[r²SCAN] cubic ordered Ga0.25Al0.75P [No. 215], substitutional La on the Ga site (LaGa), alloy with ordered site occupancies (remark: this charge state isn't settled): distance from the La atom to its nearest neighbour, P (charge +1) = 2.73 Å, displacement of the La atom from the lattice site (charge +1) = 0.54 Å, distance from the La atom to its nearest neighbour, P (charge 0) = 2.76 Å, displacement of the La atom from the lattice site (charge 0) = 0.10 Å